According to r2SCAN, Hf2Ir6B in P4/mmm has a theoretical band gap of 0.00 eV.
At the r2SCAN level, NiAcO3 in Pm-3m shows an energy of formation of -2.48 eV/atom.
At the r2SCAN level, MnFe2N in I4/mmm shows an energy of formation of -0.24 eV/atom.
At the r²SCAN+U level, Cs4Mo2O7(O2) in P1 (no spin) shows a density of 4.27 g/cm³.
According to r2SCAN, Ca2RhH5 in I4mm has a net moment of 0.00 μB/atom.
At the r2SCAN level, Ti6PbBi in Pm-3 shows a net moment of 0.74 μB/atom.
According to r2SCAN, NaMgBi in F-43m has a density of 4.79 g/cm³, an energy above competing phases of 72 meV/atom and a cohesive energy of 2.15 eV/atom.
According to r²SCAN+U, Li4FeO5 in P-1 has an energy of formation of -1.70 eV/atom.
At the r2SCAN level, TlAgMg2F6 in Fm-3m shows an energy of formation of -2.91 eV/atom.
According to PBE, Rh2Pd2AuIn6 in P4/mmm has a bulk modulus of 100 GPa.
At the r²SCAN+rVV10 level, LiYbAs in Pnma shows a net moment of 0.00 μB/atom.
According to HSEsol, CsLaCdTe3 in Cmcm has a theoretical least direct gap of 2.37 eV, a density of 5.42 g/cm³ and an energy above competing phases of -17 meV/atom. Measurements on it find a density of 5.404 g/cm³ (orthorhombic, calculated from X-ray cell).
At the PET-MAD, harmonic (on a structure that the potential relaxed and DFT didn't) level, cubic caesium cadmium bromide shows a lowest optical phonon at Γ (negative if imaginary) by a learned potential of 38 cm⁻¹, a highest phonon at Γ without the LO shift by a learned potential of 148 cm⁻¹, a lowest phonon among the waves that double the cell (negative if imaginary) by a learned potential of -36 cm⁻¹, a most imaginary phonon (negative, or 0 if there is none) by a learned potential of -36 cm⁻¹, a top of the phonon spectrum by a learned potential of 183 cm⁻¹ and a frequency of the octahedra's tilt (negative if imaginary) by a learned potential of -36 cm⁻¹.
According to r²SCAN+rVV10, LaPdBi in P6_3/mmc has a net moment of 0.00 μB/atom.
According to a learned potential, harmonic, on a structure that the potential relaxed and DFT didn't, Cd3SnAs2Te2 in Pmc2_1 has a lowest optical phonon at Γ (negative if imaginary) by a learned potential of 15 cm⁻¹, a highest phonon at Γ without the LO shift by a learned potential of 238 cm⁻¹, a lowest phonon among the waves that double the cell (negative if imaginary) by a learned potential of 12 cm⁻¹, a most imaginary phonon (negative, or 0 if there is none) by a learned potential of 0 cm⁻¹, a top of the phonon spectrum by a learned potential of 242 cm⁻¹ and a mean phonon frequency by a learned potential of 123 cm⁻¹.
At the r²SCANh level, Ba3CdON2 in P4/mmm shows a volume of 23.1 Å³/atom.